Simulation summary

r²SCAN+rVV10 with the gap of HSE06, with independent particles gives SnCd$_5$Li$_6$Sb$_4$ in I$\bar{4}$, tetragonal a k (film, λ = 365 nm) of 2.46 and a 365 nm refractive index (RI) of the film of 3.96.
HSE predicts that Ga$_4$Cd$_9$Te$_{11}$ in Pmm2, orthorhombic has a calculated direct gap E$_g$^dir of 0.60 eV and a calculated energy gap including spin-orbit interaction of 0.58 eV.
r²SCAN gives delafossite AgLuO$_2$ (temperature: 300) a lattice thermal conductivity along [001] at 300 K obtained by solving the BTE with r2SCAN force constants of 13.56 W m⁻¹ K⁻¹.
r²SCAN+rVV10 predicts that the (301) surface of Sb2TeS2 in Pnma has a surface energy per unit area of 0.20 J m⁻².